Simulation summary

When monoclinic IrCoSb5As in C2/m, monoclinic is calculated with r2SCAN meta-GGA, the mean atomic volume is 23.3 Å³/atom.